DFT (r2SCAN) predicts that the (001) face of monoclinic Zr3C2Bi3 (No. 12) (remark: perhaps lowered by a distortion) has a surface energy of 0.1 J/m².

DFT (r2SCAN) gives rhombohedral TiTaC (No. 166) a bulk modulus of 196 GPa.

DFT (r2SCAN) gives monoclinic Ni3Al4O9 (No. 12) a largest atomic moment of 1.63 μB and a lead of parallel spins over the best other order of -44.1 meV per magnetic atom.

DFT-PBEsol gives Cs2RbCuWTeS4 (P21/m) a shear modulus of 5 GPa and a Young's modulus of 12 GPa.

DFT (r2SCAN) predicts that monoclinic Mg7Be16N15 (No. 12) has an energy of formation of -1.2 eV per atom.

DFT (r2SCAN) gives orthorhombic HfNi (No. 62) a mean energy of a set of vacancies of 2.13 eV.

DFT (r2SCAN) gives tetragonal HoPaO4 (No. 141) a hole self-trapping energy of 0.05 eV and a depth of the self-trapped hole's level of 0.91 eV.

hybrid DFT (HSE06) predicts that orthorhombic PbBiO2(NO3) (No. 20) has an energy of formation of -0.8 eV per atom.

DFT (r2SCAN) predicts that 2H delafossite CuCoO2 has a shear modulus of 78 GPa and a Young's modulus of 207 GPa.

r2SCAN+rVV10 predicts that orthorhombic Cs2HfS4 (No. 61) has a bulk modulus of 24 GPa.

DFT (r2SCAN) gives the (116) surface of Y3Ni2RhSb3 (I-4m2) (no spin) a surface energy of 1.3 J/m².

r2SCAN+U+rVV10 gives Cu4V6WTcO24 (P21/c) a volume of 10 Å³ per atom.